Simulation summary

The reaction RuCp2 → Ru(C5H5)* + C5H5* (RuCp2 = bis(cyclopentadienyl)ruthenium) on unpassivated a-HfO2 slab without adsorbates (A = 1.19 nm² per cell) was studied in rev-vdW-DF2//r2SCAN+rVV10 (remark: r2SCAN+rVV10 missed its lab check on barriers; an approximate top, which may be no true saddle; one patch of a glass that a learned potential made), where its activation barrier (from the adsorbed state) equals 1.87 eV and its transition-state energy (relative to the separated reactants) equals 0.91 eV.
The reaction MoOCl4 → MoOCl3* + Cl* (opening one of the surface's Si-Si bonds) on H/Si(110) (1 H on each first-layer Si) (A = 1.25 nm² per cell) was studied in optB88-vdW//r2SCAN+rVV10 (remark: not checked against measurements; a structure isn't fully relaxed; the path runs on past a lower product), where its reaction energy (from the separated reactants to the adsorbed products) equals 0.32 eV.
Within transition-state theory on ωB97M-V//r2SCAN+rVV10, the reaction MoOCl3* + H2 → MoHCl3(OH)* on amorphous Ta2O5 with 4.7 OH per nm² plus the O-MoOCl3* groups left by O-H* + MoOCl4 → O-MoOCl3* + HCl (surface cell area 1.27 nm², p = 10 Pa) (remark: not checked against measurements; one patch of a glass that a learned potential made; the precursor's own reaction is doubtful; the product can fall back, so it assumes a further step that takes 1 s; the slab has a lower form; with estimated vibrations) is found to have a log10 of the net rate per site in s⁻¹, ignoring competing reactions (150 °C) of -22.0, a log10 of the net rate per site in s⁻¹, ignoring competing reactions (250 °C) of -17.4, a log10 of the net rate per site in s⁻¹, ignoring competing reactions (350 °C) of -15.8 and a log10 of the net rate per site in s⁻¹, ignoring competing reactions (450 °C) of -15.2.
Within optB88-vdW//r2SCAN+rVV10, the reaction MoF6 → MoF4* + F* + F* at a full inhibitor layer of 3-hexyne (bound by hexyne → C6H9* + ½ H2; 3.3 per nm²) on bare (110) face of molybdenum (A = 1.54 nm² per cell) (remark: not checked against measurements; other bonds change too; the inhibitors move aside, over an unknown barrier) is found to have a reaction energy (from the separated reactants to the adsorbed products) of -0.98 eV.
The reaction AlHMe2 → AlC2H6* + H* (AlHMe2 = hydridodimethylaluminium) at a full inhibitor layer of (dimethylamino)trimethylsilane (bound by SiMe3(NMe2) + H* → SiC3H9* + C2H7N; 2.8 per nm²), less one molecule per cell, on amorphous SiO2 with 4.1 OH per nm² (1.45 nm² cell, gas at 10 Pa) was studied in transition-state theory on rev-vdW-DF2//r2SCAN+rVV10 (remark: not checked against measurements; one patch of a glass that a learned potential made; the product can fall back, so it assumes a further step that takes 1 s; the slab has a lower form; with estimated vibrations), where its log10 of the net rate per site in s⁻¹, ignoring competing reactions (150 °C) equals -0.9, its log10 of the net rate per site in s⁻¹, ignoring competing reactions (250 °C) equals -2.8 and its log10 of the net rate per site in s⁻¹, ignoring competing reactions (350 °C) equals -4.7.
The reaction O-[C4H12NSi]* + Hf(NMe2)4 → O-Hf(NMe2)3* + [C4H12NSi]NMe2 (Hf(NMe2)4 = tetrakis(dimethylamido)hafnium) at a full inhibitor layer of bis(dimethylamino)dimethylsilane (bound by SiMe2(NMe2)2 + H* → SiC4H12N* + C2H7N; 2.0 per nm²) on a-MoO3 surface (4.1 OH nm⁻²) representing the native oxide of molybdenum (A = 1.46 nm² per cell) was studied in rev-vdW-DF2//r2SCAN+rVV10 (remark: not checked against measurements; one patch of a glass that a learned potential made), where its reaction energy (from the separated reactants to the separated products) equals -0.07 eV.
The reaction N-[C6H12BO2]* + HfCl4 → N-HfCl3* + [C6H12BO2]Cl at a full inhibitor layer of pinacolborane (bound by HBpin + H* → BC6H12O2* + H2; 1.7 per nm²) on amorphous Si3N4 with 4.3 NH2 and 4.3 NH per nm² (1.16 nm² cell) was studied in HSE06-D3(BJ)//r2SCAN+rVV10 (remark: not checked against measurements; its edge-sharing tetrahedra may be unusually reactive; one patch of a glass that a learned potential made; the slab has a lower form), where its reaction energy (from the separated reactants to the adsorbed products) equals -1.41 eV and its reaction energy (from the separated reactants to the separated products) equals -0.34 eV.
Within rev-vdW-DF2//r2SCAN+rVV10, bis(cyclopentadienyl)nickel adsorbed on a full inhibitor layer of aniline (bound by aniline → C6H6N* + ½ H2; 5.4 per nm²), less one molecule per cell, on bare Cu(111) (1.48 nm² cell) (remark: not checked against measurements) is found to have a molecular adsorption energy (negative if bound) of -0.52 eV.
The reaction C2H5S2* → C2H5S* + S* at a full inhibitor layer of 1,2-ethanedithiol (bound by ethanedithiol → C2H5S2* + ½ H2; 3.4 per nm²) on bare (110) face of tungsten (A = 1.48 nm² per cell) was studied in transition-state theory on r2SCAN+rVV10 (remark: this method missed its lab check on layers' densities and losses; the products may lie far above their lowest places; with estimated vibrations), where its log10 of the reverse rate constant in s⁻¹ (250 °C) equals 3.1.
An inhibitor layer of aniline (bound by aniline + OH* → C6H6N* + H2O) on GaN(0001) with a mixed 3:1 OH:H2O termination, one group on every top Ga atom (1.05 nm² supercell, coverage of 1.0 molecules/nm²) was studied in r2SCAN+rVV10 (remark: sensitive to the site; some protons have moved; the slab has a lower form; this layer may not form), where its highest occupied level of the slab (relative to vacuum) equals -6.31 eV and its lowest unoccupied level of the slab (relative to vacuum) equals -3.35 eV.
Within rev-vdW-DF2//r2SCAN+rVV10, the reaction MoO2(acac)* + H2 → (MoO2(acac)·H2)* (with its H-H bond parted) on hydroxylated monoclinic ZrO2(-111), with 4.5 bridging OH per nm², carrying the product of O-H* + MoO2(acac)2 → O-MoO2(acac)* + Hacac (1.33 nm² cell) (remark: not checked against measurements; its electronic state is in doubt) is found to have a reaction energy (from the separated reactants to the adsorbed products) of 0.21 eV.
Mo(CO)6 adsorbed on a full inhibitor layer of ethanethiol (bound by EtSH → C2H5S* + ½ H2; 5.0 per nm²), less one molecule per cell, on bare (100) face of TiN (A = 1.78 nm² per cell) was studied in transition-state theory on optB88-vdW//r2SCAN+rVV10 (remark: not checked against measurements; with estimated vibrations), where its Arrhenius activation energy of molecular desorption (250 °C) equals 0.76 eV, its log10 of the rate constant of molecular desorption in s⁻¹ (150 °C) equals 9.8, its log10 of the rate constant of molecular desorption in s⁻¹ (250 °C) equals 11.6 and its log10 of the rate constant of molecular desorption in s⁻¹ (350 °C) equals 12.7.
Within transition-state theory on rev-vdW-DF2//r2SCAN+rVV10, the reaction O-H* + MoO2Cl2 → O-MoO2Cl* + HCl at a full inhibitor layer of acetylacetone (enol) (bound by Hacac + OH* → C5H7O2* + H2O; 2.8 per nm²), less one molecule per cell, on native oxide of Co metal (wurtzite CoO(0001) model, 5.7 bridging OH groups per nm²) (surface cell area 1.40 nm², p = 10 Pa) (remark: not checked against measurements; other bonds change too; this method nearly closes the oxide's gap; with estimated vibrations) is found to have a Arrhenius activation energy of desorption of the gaseous product (400 °C) of 0.47 eV and a log10 of the rate constant of desorption of the gaseous product in s⁻¹ (400 °C) of 12.7.
Within transition-state theory on optB88-vdW//r2SCAN+rVV10, the reaction HfCl4 → HfCl3* + Cl* at a full inhibitor layer of 1-hexene (bound by BuCHCH2 → C6H11* + ½ H2; 4.4 per nm²), less one molecule per cell, on bare (0001) face of ruthenium (surface cell area 1.57 nm², p = 10 Pa) (remark: not checked against measurements; from a constrained structure, not a true saddle; the inhibitors move aside, over an unknown barrier; the top may be a constrained point on the way into the layer; with estimated vibrations) is found to have a Arrhenius activation energy of the reaction from the adsorbed state (250 °C) of 0.76 eV, a log10 of the rate constant of the reaction from the adsorbed state in s⁻¹ (250 °C) of 5.0, a log10 of the reverse rate constant in s⁻¹ (250 °C) of 5.0 and a log10 of the forward rate per site in s⁻¹, ignoring the reverse reaction (250 °C) of 0.3.
Within optB88-vdW//r2SCAN+rVV10, the reaction MoCl5 → MoCl4* + Cl* at a full inhibitor layer of acetylacetone (enol) (bound by Hacac + OH* → C5H7O2* + H2O; 2.5 per nm²), less one molecule per cell, on disordered RuO2 layer on Ru(0001), with 3.8 OH per nm² (a model of ruthenium's native oxide) (1.57 nm² cell) (remark: not checked against measurements; a structure isn't fully relaxed; its electronic state is in doubt; one patch of a glass that a learned potential made) is found to have a reaction energy (from the separated reactants to the adsorbed products) of -2.51 eV.
The reaction O-H* + MoO2Cl2 → O-MoO2Cl* + HCl at a full inhibitor layer of octylphosphonic acid (bound by OctPO3H2 → OctPO3H2*; 4.5 per nm²), less one molecule per cell, on amorphous Al2O3 with 7.2 OH per nm² (1.11 nm² cell) was studied in HSE06-D3(BJ)//r2SCAN+rVV10 (remark: not checked against measurements; from a constrained structure, not a true saddle; one patch of a glass that a learned potential made; the reference layer relaxed to a lower form; the slab has a lower form; the top may be a constrained point on the way into the layer), where its transition-state energy (relative to the separated reactants) equals 0.22 eV.